We ran transition-state theory with Eckart tunneling on ωB97M-V//ωB97X-D3(BJ) on gas-phase abstraction from MoOCl4 by CH3 to form MoOCl3 and CH3Cl (remark: not checked against measurements; overstated, as the saddle lies below the reactants) and found that its log10(k∞/cm³ molecule⁻¹ s⁻¹) at 100 °C is -11.6, its log10(k∞/cm³ molecule⁻¹ s⁻¹) at 200 °C is -11.6, its log10(k∞/cm³ molecule⁻¹ s⁻¹) at 300 °C is -11.6 and its log10(k∞/cm³ molecule⁻¹ s⁻¹) at 400 °C is -11.5.
When the reaction cyclo[C(CC)CCC(CH)CHCH]* → cyclo[C(C)CCC(CC)CHCH]* + H* on Ru(10-15) is calculated with optB88-vdW//rev-vdW-DF2 (remark: not checked against measurements), the reaction energy at infinite separation of the adsorbed species is 0.22 eV.
When a free-standing (100) film of 6 cation layers cut from monoclinic (P21/c) ZrO2 (with 2 × (O added as a peroxide) on each face per 28 Å² cell) is calculated with r²SCAN+rVV10 (remark: not checked against measurements), the average bond length of 4-fold coordinated surface O is 2.20 angstrom, the average q_Bader of surface O bound to 4 cations is -1.36 e, the mean bond length of peroxide O bound to 1 cation (at the surface) is 1.97 Å, the mean Bader charge of peroxide O bound to 1 cation (at the surface) is -0.58 e, the mean bond length of peroxide O bound to 2 cations (at the surface) is 2.16 Å and the mean Bader charge of peroxide O bound to 2 cations (at the surface) is -0.65 e.
When Fe(CO)⁻ formation by gas-phase elimination of atomic I from FeI(CO)⁻ is calculated with ωB97M-V//ωB97X-D3(BJ) (remark: not checked against measurements; spin-contaminated), the fragmentation energy at 0 K is 4.23 eV.
When the mean line of the regular Si atoms inside the amorphous SiO2 in a stack of Hf0.5Zr0.5O2 (orthorhombic, (100) orientation) on SiO2 (amorphous) is calculated with PBEsol ΔSCF on HSE06 geometries (remark: one small model of the interface; the alloy is an ordered stand-in), the core-level Si 2p binding energy (from the valence band maximum of orthorhombic Hf0.5Zr0.5O2, calibrated to one measured line) is 100.90 eV.
When the reaction C5H7O2* + H2 → Hacac + H* at a full inhibitor layer of acetylacetone (enol) (bound by Hacac → C5H7O2* + ½ H2; 2.7 per nm²) on Cu (111), bare (lateral cell area 1.48 nm², under 10 Pa of gas) is calculated with transition-state theory on optB88-vdW//r²SCAN+rVV10 (remark: r2SCAN+rVV10 missed its lab check on layers' densities and losses), the log10 of the net rate per site in s⁻¹ at 150 °C, ignoring competing reactions is -4.4, the log10 of the net rate per site in s⁻¹ at 250 °C, ignoring competing reactions is -3.1, the log10 of the net rate per site in s⁻¹ at 350 °C, ignoring competing reactions is -2.2 and the log10 of the net rate per site in s⁻¹ at 450 °C, ignoring competing reactions is -1.5.
We ran RPBE ΔSCF on r²SCAN+rVV10 geometries on an S atom (bonded to 3 W of the surface) of reacted thiophene (split into C4H4 (on W) and S (on W)) on bare (110)-oriented tungsten surface (at a coverage of 0.88/nm²) (remark: not checked against measurements; other products may be lower) and found that its core-level S 2p3/2 binding-energy shift (relative to S bonded to 2 C in gaseous thiophene, after adding the adsorbate-free surface's work function) is -3.39 eV.
We ran r²SCAN+rVV10 on MoCl5 adsorbed on a full inhibitor layer of hexanethiol (bound by HexSH + OH* → C6H13S* + H2O; 4.5 per nm²), less one molecule per cell, on amorphous Al2O3 with 7.2 OH/nm² (supercell area of 1.11 nm²) (remark: one patch of a glass that a learned potential made; the slab has a lower form) and found that its d_min(Cl_molecule–H_inhibitor) is 2.67 angstrom, its height of the precursor's Mo relative to the undisturbed layer's topmost non-H atom is -2.8 angstrom and its total Bader charge of the adsorbed molecule is -0.31 e.
We ran harmonic transition-state theory on RPBE//rev-vdW-DF2 on the elementary step Mo(CO)2(NO)* + * → Mo(CO)2* + NO* on Mo(110) (remark: the barrier may be far too high, as the path may not begin at the reactant's lowest pose; no saddle, as the path falls straight to the products) and found that its lg(k_fwd/s⁻¹) at 200 °C is 7.7, its lg(k_fwd/s⁻¹) at 300 °C is 8.5, its lg(k_fwd/s⁻¹) at 400 °C is 9.1 and its base-10 logarithm of the per-site reverse rate constant in s⁻¹ at 300 °C and unit coverages is 8.8.
We ran r²SCAN+rVV10//rev-vdW-DF2 on Ni(CH2CHCH) adsorbed on Al/Ni-terminated NiAl(110) (remark: the same calculation in rev-vdW-DF2 missed its lab check) and found that its formation energy (reference species: Ni(s), CH4(g), H2(g)) is 4.22 eV.
We ran HSE06 on an O vacancy near the interface of amorphous Al2O3 on amorphous SiO2 (3.1 Å into the amorphous SiO2 from interface 1, at a site bonded to 2 Si) (remark: one site in one model; a metastable level; includes a wider rearrangement of the stack; this method missed its lab check) and found that its (+1/0) charge transition level above the a-SiO2 VBM is 1.73 eV and its separation between the amorphous SiO2 conduction-band edge and the +1/0 trap level, EC − Et is 5.75 eV.
We ran HSE06 on r²SCAN geometries on an O atom (neighbours Ga at 1.90 Å (which has 3 O), Ga at 1.91 Å (4 O), Ga at 1.97 Å (4 O); 2.18 Å from the defect) at an O vacancy (charge +1; the missing O was bonded to 3 Ga; nearest metals Ga at 1.9 Å, Ga at 1.9 Å, Ga at 2.1 Å, Ga at 3.5 Å and Ga at 3.6 Å) in a-In–Ga–Zn–O with cation ratio In:Ga:Zn = 1:3:2 (remark: not checked against measurements; a learned potential made the glass; this form is never the stable one in HSE06) and found that its contact hyperfine parameter for O-17 is -93.0 MHz, its principal value of A(¹⁷O) with the smallest magnitude is -83.0 MHz, its ¹⁷O hyperfine tensor eigenvalue of second-largest magnitude is -83.0 MHz and its largest-magnitude principal component of the oxygen-17 hyperfine interaction is -112 MHz.
When Sn4Li5Na2 (space group R-3m) (geometry optimized at the r²SCAN level) is calculated with LAK, the ρ₀λ product along a (constant mean free path approximation) is 25.1 ×10⁻¹⁶ Ω m², the ρ₀λ product along c (constant mean free path approximation) is 543 ×10⁻¹⁶ Ω m² and the ρλ (constant λ, from direction-averaged σ) is 36.8 ×10⁻¹⁶ Ω m².
When the gas-phase reaction NbCl5 → NbCl4 + Cl is calculated with ωB97M(2)//PBE0-D3(BJ) (remark: not checked against measurements), the reaction enthalpy ΔrH at T = 298 K is 281.7 kJ mol⁻¹.
When an O atom (bonded to 2 Ga and 1 Zn at 1.83 to 2.07 Å) in low-density non-crystalline InGaZnO4 (mass density 4.75 g/cm³) (non-defective cell, melt-quench realization 6) is calculated with r²SCAN with semicore states (remark: such values missed their lab check; a learned potential made the glass), the C_Q (e²qQ/h) of ¹⁷O is -5.01 MHz.
When the asymmetric 52.2° grain boundary (3 -4 0)/(2 -11 10) (Σ75) in fcc Rh is calculated with r2SCAN (remark: not checked against measurements), the grain-boundary energy γGB is 1.53 J m⁻².